DFT results

Crystal, Symmetry, System, Method, Result
CuAl5, C2/m, -, PET-OMAD-S (machine-learned potential), cell volume per atom 15 A^3/atom
LiMgAs, F-43m, -, PBEsol, calculated band gap 1.3 eV
L12 Pt3In, Pm-3m, -, optB86b-vdW, wavenumber of the lowest-lying optical phonon at the Brillouin zone centre (negative if imaginary) 98.81 cm⁻¹
Li₂SnBr₆, "R-3, #148", pressure: 4 GPa, rVV10, wavenumber of the lowest-lying optical phonon at the Brillouin zone centre (negative if imaginary) 83.38 cm⁻¹